Simulation summary

formula  symmetry  theory  E_f [eV atom⁻¹]
LiP5  Amm2  r²SCAN  -0.17